Calculated properties

r2SCAN gives orthorhombic CuPdO3 (Cmmm, #65) a volume scaling exponent of the magnetic moment of 0.18 and an inverse volume compressibility of 200 GPa.

r2SCAN predicts that trigonal Hf3TaV8 (P3m1, #156) has a volume scaling exponent of the magnetic moment of 13.4 and an inverse volume compressibility of 123 GPa.

r2SCAN gives tetragonal TiNiPt6 (P4/mmm, #123) a volume scaling exponent of the magnetic moment of 1.85 and an inverse volume compressibility of 247 GPa.

r2SCAN predicts that orthorhombic NbVMn (Amm2, #38) has a volume scaling exponent of the magnetic moment of 3.19 and an inverse volume compressibility of 151 GPa.

r2SCAN gives tetragonal NdFe4Al8 (I4/mmm, #139) (remark: 4f moments left out) a volume scaling exponent of the magnetic moment of 1.71 and an inverse volume compressibility of 111 GPa.

r2SCAN predicts that rhombohedral Gd2Fe17 (R-3m, #166) has a volume scaling exponent of the magnetic moment of 0.42 and an inverse volume compressibility of 138 GPa.

r2SCAN predicts that monoclinic V5Se2S2 (C2/m, #12) has a volume scaling exponent of the magnetic moment of 1.16 and an inverse volume compressibility of 56.0 GPa.

r²SCAN+rVV10 gives hexagonal Y6AlSb2 (P-62m, #189) a volume scaling exponent of the magnetic moment of 0.27 and an inverse volume compressibility of 62.7 GPa.